crystal & symmetry & system & functional & remark & result \\
\hline
L10 FePd & P4/mmm & dilute limit of Ta doping & r2SCAN & it replaces Fe; with a chemical potential of -0.02 eV for the replaced atom & heat of solution with respect to the pure elemental solute -0.48 eV \\
BiCu3S3 & P212121 & interstitial H & r2SCAN with HSE06 band edges & - & (+/-) defect level above the top of the valence band 0.97 eV; (+/-) defect level below the bottom of the conduction band 0.74 eV \\
trigonal Bi1 Ge1 Te3 & P-31m & substitutional N impurity at the Te site, in the growth that favours it most & r2SCAN+rVV10 with HSE06 band edges & - & ΔHf (EF = E_VBM + Eg/2) 2.70 eV \\
cubic Ti6ZnBi intermetallic & Pm-3 & (110) surface plane, top layer 2 Ti, then 2 Ti and 2 Ti & r2SCAN & - & workfunction 3.4 eV \\
monoclinic O17 P6 Sr2 & P21 & interstitial H atom & HSE06 & - & (+/-) defect level above the top of the valence band 4.09 eV; (+/-) defect level below the bottom of the conduction band 3.39 eV \\
tetragonal scandium iron rhodium boride Sc2FeRh5B2 & P4/mbm & (100) surface plane, top layer B, then Rh & r2SCAN & - & workfunction 4.9 eV \\
CoBO3 & R-3c & interstitial Co & HSE06 & - & (2+/+) defect level above the top of the valence band 1.68 eV; (2+/+) defect level below the bottom of the conduction band 1.58 eV; (+/0) defect level above the top of the valence band 1.81 eV; (+/0) defect level below the bottom of the conduction band 1.46 eV; (0/-) defect level above the top of the valence band 3.27 eV; (0/-) defect level below the bottom of the conduction band 0.00 eV \\
tetragonal Se1 Te1 Zn2 & P-4m2 & substitutional F impurity at the Se site, in the growth that favours it most & r2SCAN+rVV10 with HSE06 band edges & - & ΔHf (EF = E_VBM + Eg/2) 1.33 eV \\